First-principles data

Task: estimate the DD-PBE0 result for Ag₂CdI₄ (silver tetraiodocadmate) (space group No. 111).
Answer: theoretical E_g (direct) 3.324 eV

Task: estimate the SG4 result for MoRhCu₂ (space group No. 123) (remark: without LO-TO splitting).
Answer: highest-frequency Γ mode without LO–TO splitting 246 cm⁻¹

Q: What does DFT-LDA give for Mg₃Sr₃As₄P₂ (space group No. 189) (remark: doubtful)?
A: The N(E) within ~0.4 eV of E_F is 0.264 states/eV per atom.

Q: What does r2SCAN meta-GGA give for SrCaAu₂Ga₂ (space group No. 164)?
A: The unit-cell parameter a is 4.574 Å, the c-axis lattice parameter is 7.670 Å, the density ρ is 7.900 g/cc, the average nearest-neighbor distance ⟨d_NN⟩ is 2.850 Å, the minimum distance from Au to its nearest neighbors is 2.641 Å and the maximum first-shell bond length around gold is 2.641 Å.